Calculated properties

Within a mean-field microkinetic model on r2SCAN+rVV10//rev-vdW-DF2 (worse than guessing on published processes), thermal ALD of Cu on Cu(111) from [CuI]3, then CH3CH(CH3)OH (doses: 10 Pa for 2 s then 100 Pa for 10 s, with 5 s purges) (remark: this model missed its lab check; growth may be false or begin too cold, as the functionals may put it too far downhill; no growth of Cu) is found to have a net Cu atom uptake per ALD cycle at 100 °C of 0.00 atoms/nm², a net Cu atom uptake per ALD cycle at 200 °C of 0.00 atoms/nm² and a net Cu atom uptake per ALD cycle at 300 °C of 0.00 atoms/nm².